According to MACE-MPA-0 (machine-learned potential), Ta substituting for Nb (4-fold site) in Nb2W2S5Te3 [Pm] (1 in 4) (remark: doubtful: it includes the strain energy of another functional's geometry) has a substitution energy of -0.04 eV. According to MACE-MPA-0+D3(BJ) (machine-learned potential), C substituting for Zn in wurtzite ZnS [P63mc] (1 in 24) has a substitution energy of 5.53 eV. According to LDA, Al replacing Sn (site 2 of 2) in rhombohedral TaBiSn2O6 [R3, no. 146] (on 1 of 8 sublattice sites) (remark: doubtful: it includes the strain energy of another functional's geometry) has a substitution energy of -1.59 eV. According to PET-OMat-S (machine-learned potential), B replacing Te in A15 Nb3Te (on 1 of 8 sublattice sites) has a substitution energy of 1.65 eV. At the rMS-RPBEl level, Ag replacing Ir in A15 IrCr3 (on 1 of 8 sublattice sites) shows a substitution energy of 2.73 eV. At the PBEsol level, Zn substituting for Co in Y2CoPtC [P4/mmm] (1 in 6) shows a substitution energy of 1.06 eV. According to HSE06, Cu replacing Pd in rhombohedral Pd3Pt5 [R-3m, no. 166] (on 1 of 12 sublattice sites) (remark: doubtful: it includes the strain energy of another functional's geometry) has a substitution energy of -0.63 eV. According to PBEsol, Ag substituting for Pd (next to 2 Pd, 6 Ru and 4 Ta) in Ta2Ru3Pd3 [Pmmm] (1 in 12) has a substitution energy of 1.24 eV. At the SevenNet-0 (machine-learned potential) level, Cr replacing Mn in trigonal Ga2MnV3C2 [P3m1, no. 156] (on 1 of 4 sublattice sites) shows a substitution energy of -0.64 eV. According to r2SCAN, Nb substituting for Pt (next to 6 Te) in mitrofanovite Pt3Te4 [R-3m] (1 in 12) has a substitution energy of 0.95 eV. At the PET-OMat-S (machine-learned potential) level, B substituting for N in Zr5Ge3N [P63/mcm] (1 in 4) shows a substitution energy of 2.26 eV. At the PBEsol level, Ti replacing Sc in tetragonal InRu3Sc4 [P4/mmm, no. 123] (on 1 of 16 sublattice sites) shows a substitution energy of -0.01 eV.